[r²SCAN] amorphous In-Ga oxide (In:Ga = 1:1), O atom (bonded to 1 In and 2 Ga; 3.28 Å from the defect) at an O vacancy holding one H (charge -1; as H on metal; the missing O was bonded to 1 In and 2 Ga; nearest metals In at 1.5 Å, Ga at 1.7 Å, Ga at 2.7 Å, Ga at 3.5 Å and In at 3.7 Å) (remark: not checked against measurements; a learned potential made the glass; metals trap two of the electrons, and in HSE06 such forms are almost never as stable as charge +1; without the cell's charged background, about 0.2 eV higher per unit of positive charge; with the core hole its sign may differ): initial-state O 1s binding-energy shift (relative to its element's mean in the defect-free film) = -0.44 eV, initial-state O 1s binding-energy shift (relative to the same atom without the defect) = 0.02 eV
[r²SCAN] a-InGaZnO (In:Ga:Zn = 1:1:2), O atom (neighbours Zn at 1.88 Å (which has 3 O), Zn at 2.09 Å (4 O), In at 2.13 Å (5 O), In at 2.26 Å (6 O); 2.23 Å from the defect) at an O vacancy (charge +2; the missing O was bonded to 1 Ga and 2 Zn; nearest metals Zn at 1.9 Å, Zn at 2.1 Å, Ga at 2.6 Å, Ga at 3.1 Å and Zn at 3.2 Å) (remark: not checked against measurements; a learned potential made the glass; without the cell's charged background, about 0.2 eV higher per unit of positive charge; with the core hole its sign may differ): initial-state O 1s binding-energy shift (relative to its element's mean in the defect-free film) = 0.29 eV, initial-state O 1s binding-energy shift (relative to the same atom without the defect) = 0.94 eV
[r²SCAN] a-InZnO (In:Zn = 1:3), O atom (bonded to 1 In and 3 Zn; 3.28 Å from the defect) at an O vacancy (charge 0; the missing O was bonded to 2 In and 2 Zn; nearest metals Zn at 1.6 Å, In at 2.0 Å, Zn at 2.2 Å, In at 2.6 Å and Zn at 2.7 Å) (remark: not checked against measurements; a learned potential made the glass; it may ionize in a larger cell; with the core hole its sign may differ): initial-state O 1s binding-energy shift (relative to its element's mean in the defect-free film) = -0.36 eV, initial-state O 1s binding-energy shift (relative to the same atom without the defect) = 0.17 eV
[r²SCAN] a-InGaZnO4 (cooling rate 3 K/ps), O atom (bonded to 2 In and 2 Zn; 3.13 Å from the defect) at an O vacancy holding one H (charge -1; as H on metal; the missing O was bonded to 2 In, 1 Ga and 1 Zn; nearest metals Zn at 1.7 Å, Ga at 1.7 Å, In at 2.0 Å, In at 2.3 Å and Zn at 3.2 Å) (remark: not checked against measurements; a learned potential made the glass; it may ionize in a larger cell; metals trap two of the electrons, and in HSE06 such forms are almost never as stable as charge +1; without the cell's charged background, about 0.2 eV higher per unit of positive charge; with the core hole its sign may differ): initial-state O 1s binding-energy shift (relative to its element's mean in the defect-free film) = -0.72 eV, initial-state O 1s binding-energy shift (relative to the same atom without the defect) = -0.14 eV
[r²SCAN] a-InGaZnO (In:Ga:Zn = 4:2:3), O atom (bonded to 3 In and 1 Zn; to 2 In and 1 Zn without the defect; 3.45 Å from the defect) at an O vacancy (charge +2; the missing O was bonded to 2 In and 1 Zn; nearest metals Zn at 2.0 Å, In at 2.4 Å, In at 2.6 Å, In at 3.1 Å and Zn at 3.1 Å) (remark: not checked against measurements; a learned potential made the glass; without the cell's charged background, about 0.2 eV higher per unit of positive charge; with the core hole its sign may differ): initial-state O 1s binding-energy shift (relative to its element's mean in the defect-free film) = -0.01 eV, initial-state O 1s binding-energy shift (relative to the same atom without the defect) = 0.15 eV
[r²SCAN] a-GaZnO (Ga:Zn = 2:1), O atom (bonded to 3 Ga; 2.69 Å from the defect) at an O vacancy (charge +2; the missing O was bonded to 2 Ga and 1 Zn; nearest metals Zn at 2.6 Å, Ga at 2.9 Å, Ga at 3.0 Å, Ga at 3.1 Å and Ga at 3.2 Å) (remark: not checked against measurements; a learned potential made the glass; without the cell's charged background, about 0.2 eV higher per unit of positive charge; with the core hole its sign may differ): initial-state O 1s binding-energy shift (relative to its element's mean in the defect-free film) = 0.23 eV, initial-state O 1s binding-energy shift (relative to the same atom without the defect) = 0.16 eV
[r²SCAN] a-InGaZnO (In:Ga:Zn = 4:1:1), O atom (bonded to 2 In and 2 Zn; 3.29 Å from the defect) at an O vacancy (charge 0; the missing O was bonded to 3 In; nearest metals In at 1.5 Å, In at 1.9 Å, In at 2.9 Å, In at 3.5 Å and In at 3.7 Å) (remark: not checked against measurements; a learned potential made the glass; the structure isn't a minimum in HSE06; with the core hole its sign may differ): initial-state O 1s binding-energy shift (relative to its element's mean in the defect-free film) = 0.00 eV, initial-state O 1s binding-energy shift (relative to the same atom without the defect) = -0.16 eV
[r²SCAN] a-InGaZnO (In:Ga:Zn = 2:1:1), O atom (bonded to 2 In and 2 Zn; 3.06 Å from the defect) at an O vacancy (charge 0; the missing O was bonded to 1 In, 1 Ga and 1 Zn; nearest metals Ga at 1.5 Å, In at 1.7 Å, Zn at 2.0 Å, Ga at 3.1 Å and Zn at 3.5 Å) (remark: not checked against measurements; a learned potential made the glass; with the core hole its sign may differ): initial-state O 1s binding-energy shift (relative to its element's mean in the defect-free film) = 0.27 eV, initial-state O 1s binding-energy shift (relative to the same atom without the defect) = -0.11 eV
[r²SCAN] a-InGaZnO (In:Ga:Zn = 5:1:3), O atom (of a hydroxyl; neighbours Zn at 1.96 Å (which has 4 O), In at 2.20 Å (6 O), In at 2.63 Å (6 O); H at 0.997 Å; 1.0 Å from the defect) at interstitial H (charge +1; as a hydroxyl; nearest metals Zn at 2.4 Å, In at 2.5 Å, In at 2.8 Å, In at 3.0 Å and In at 3.1 Å) (remark: not checked against measurements; a learned potential made the glass; without the cell's charged background, about 0.2 eV higher per unit of positive charge; with the core hole its sign may differ): initial-state O 1s binding-energy shift (relative to its element's mean in the defect-free film) = 0.33 eV, initial-state O 1s binding-energy shift (relative to the same atom without the defect) = 0.95 eV
[r²SCAN] a-InGaZnO (In:Ga:Zn = 2:1:2), O atom (neighbours Ga at 1.83 Å (which has 4 O), Zn at 1.93 Å (3 O), In at 2.16 Å (6 O); 3.09 Å from the defect) at an O vacancy holding one H (charge -1; as H on metal; the missing O was bonded to 2 In, 1 Ga and 1 Zn; nearest metals Zn at 1.9 Å, In at 2.0 Å, In at 2.5 Å, Ga at 2.6 Å and Zn at 3.2 Å) (remark: not checked against measurements; a learned potential made the glass; metals trap two of the electrons, and in HSE06 such forms are almost never as stable as charge +1; without the cell's charged background, about 0.2 eV higher per unit of positive charge; with the core hole its sign may differ): initial-state O 1s binding-energy shift (relative to its element's mean in the defect-free film) = -0.05 eV, initial-state O 1s binding-energy shift (relative to the same atom without the defect) = -0.54 eV
[r²SCAN] a-InGaZnO (In:Ga:Zn = 2:1:3), O atom (bonded to 2 In, 1 Ga and 1 Zn; 3.65 Å from the defect) at interstitial H (charge -1; as a hydroxyl; nearest metals Ga at 2.4 Å, Zn at 2.5 Å, Zn at 2.5 Å, In at 2.5 Å and Zn at 2.6 Å) (remark: not checked against measurements; a learned potential made the glass; it may ionize in a larger cell; metals trap two of the electrons, and in HSE06 such forms are almost never as stable as charge +1; includes a lasting rearrangement of the glass; without the cell's charged background, about 0.2 eV higher per unit of positive charge; with the core hole its sign may differ): initial-state O 1s binding-energy shift (relative to its element's mean in the defect-free film) = 0.51 eV, initial-state O 1s binding-energy shift (relative to the same atom without the defect) = 0.03 eV
[r²SCAN] a-InGaZnO (In:Ga:Zn = 3:1:2), O atom (bonded to 2 In and 2 Zn; 3.36 Å from the defect) at an O vacancy holding one H (charge -1; as H on metal; the missing O was bonded to 1 In, 1 Ga and 2 Zn; nearest metals Zn at 1.9 Å, Ga at 1.9 Å, Zn at 2.4 Å, In at 3.2 Å and Ga at 3.4 Å) (remark: not checked against measurements; a learned potential made the glass; it may ionize in a larger cell; metals trap two of the electrons, and in HSE06 such forms are almost never as stable as charge +1; without the cell's charged background, about 0.2 eV higher per unit of positive charge; with the core hole its sign may differ): initial-state O 1s binding-energy shift (relative to its element's mean in the defect-free film) = 0.11 eV, initial-state O 1s binding-energy shift (relative to the same atom without the defect) = 0.03 eV